DFT results

wurtzite GaN doped with 25% La on the cation sites, fully relaxed, single Ga36La12N48 SQS by LDA (remark: the same calculation in r2SCAN+rVV10 missed its lab check) → optical permittivity perpendicular to c 7.10, optical permittivity along c 7.14
wurtzite AlN doped with 8.33% Lu on the cation sites, (0001) film, equibiaxial strain 0%, one SQS realization, cell contents Al44Lu4N48 by r2SCAN+rVV10 (remark: this method missed its lab check) → optical permittivity perpendicular to c 4.42, optical permittivity along c 4.61
wz-AlN:Mg,Mo with 12.5% Mg and 4.17% Mo as percentages of all cation sites, fully relaxed, single Al40Mg6Mo2N48 SQS by HSE06 (remark: the same calculation in r2SCAN+rVV10 missed its lab check) → optical permittivity perpendicular to c 4.46, optical permittivity along c 4.78
GaN (wurtzite), (0001) growth plane, +3% biaxial strain by LDA (remark: the same calculation in r2SCAN+rVV10 missed its lab check) → optical permittivity perpendicular to c 5.96, optical permittivity along c 5.90
wz-AlN:Ca,Ti with 8.33% Ca and 8.33% Ti as percentages of all cation sites, (0001) film, equibiaxial strain -2%, one SQS realization, cell contents Al40Ca4Ti4N48 by r2SCAN (remark: the same calculation in r2SCAN+rVV10 missed its lab check) → optical permittivity perpendicular to c 4.67, optical permittivity along c 4.97
wurtzite Al0.67Sc0.33N doped with 4.17% Gd on the cation sites, fully relaxed, single Al30Sc16Gd2N48 SQS by r2SCAN+rVV10 (remark: this method missed its lab check) → optical permittivity perpendicular to c 5.13, optical permittivity along c 5.34
wurtzite GaN doped with 33.3% Gd on the cation sites, (0001) film, equibiaxial strain -2%, one SQS realization, cell contents Ga32Gd16N48 by PBEsol (remark: the same calculation in r2SCAN+rVV10 missed its lab check) → optical permittivity perpendicular to c 6.81, optical permittivity along c 6.89
wurtzite Al0.67Sc0.33N with Si on 8.33% of the cation sites and C on 8.33% of the anion sites, stress-free, one quasi-random Al28Sc16Si4C4N44 cell by HSE06 (remark: the same calculation in r2SCAN+rVV10 missed its lab check) → optical permittivity perpendicular to c 4.97, optical permittivity along c 5.25
wurtzite GaN doped with 8.33% In on the cation sites, (0001) film, equibiaxial strain +3%, one SQS realization, cell contents Ga44In4N48 by r2SCAN (remark: the same calculation in r2SCAN+rVV10 missed its lab check) → optical permittivity perpendicular to c 5.86, optical permittivity along c 5.80
wz-AlN:Mg,Ge with 12.5% Mg and 12.5% Ge as percentages of all cation sites, fully relaxed, single Al36Mg6Ge6N48 SQS by HSE06 (remark: the same calculation in r2SCAN+rVV10 missed its lab check) → optical permittivity perpendicular to c 4.28, optical permittivity along c 4.45
wz-AlN:Mg,Zr with 8.33% Mg and 8.33% Zr as percentages of all cation sites, (0001) film, equibiaxial strain -2%, one SQS realization, cell contents Al40Mg4Zr4N48 by r2SCAN+rVV10 (remark: this method missed its lab check) → optical permittivity perpendicular to c 4.55, optical permittivity along c 4.81
wz-GaN:Ca,Ge with 16.7% Ca and 16.7% Ge as percentages of all cation sites, fully relaxed, single Ga32Ca8Ge8N48 SQS by PBEsol (remark: the same calculation in r2SCAN+rVV10 missed its lab check) → optical permittivity perpendicular to c 6.19, optical permittivity along c 6.32